crystal  space group  theory  remark  enthalpy of mixing ΔH_mix from the Pm end members NbW3Ni4Ge4 and NbW3Co4Ge4 [meV atom⁻¹]
NbW3Co3NiGe4  No. 6  LDA  doubtful: it includes the strain energy of another functional's geometry  4.727